HfRuSn (P-62m), 99Ru Mössbauer spectrum by r2SCAN -> mean IS (vs. metallic Ru) -0.33 mm/s
Mn4Pd5Ag (Pmmm) by r2SCAN -> fractional change in magnetic moment per fractional change in volume 0.36, modulus of hydrostatic compression 139 GPa
tetragonal Zr4TiCo (P4/mcc, #124) by r2SCAN -> width of the hyperbolic frequency range 0.00 eV, ⟨ε_2^inter⟩ (800–2500 nm) 59
LaCo2Ga (Pmma) by r2SCAN -> smallest cobalt–cobalt separation d_min 2.41 angstrom, nearest-neighbour Co–Ga distance 2.49 angstrom, nearest-neighbour La–Co distance 2.81 angstrom